Computed values

Task: estimate the r²SCAN+rVV10 result for a top Zr atom (originally bonded to 6 F; already out on the surface, 6.4 Å from its lattice site) carrying 4 OiPr (the surface has 4 F fewer) on surface-fluorinated monoclinic ZrO$_2$($\bar{1}$11) (F coverage: 18.0 atoms/nm²) (in a rebuilt form of the surface, 1.33 nm² cell) (remark: includes a rearrangement of the surface; the surface has many rebuilt forms, and lower ones may exist; the surface is metastable, as it has a lower form).
Answer: Zr Bader charge 2.64 e, combined Bader charge of the ligands -2.32 e, outward displacement of the Zr atom -0.57 Å, shortest Zr-surface bond distance, d$_{min}$ 2.23 Å and number of bonds still linking the Zr atom to the surface 2

Q: What does r²SCAN+rVV10 give for a top Zr atom (originally bonded to 6 F) carrying 1 DME (DME = 1,2-dimethoxyethane) on beta-ZrF$_4$ (100) (1.54 nm² cell)?
A: The Zr Bader charge is 2.88 e, the combined Bader charge of the ligands is 0.17 e, the outward displacement of the Zr atom is 0.13 Å, the shortest Zr-surface bond distance, d$_{min}$ is 2.06 Å and the number of bonds still linking the Zr atom to the surface is 5.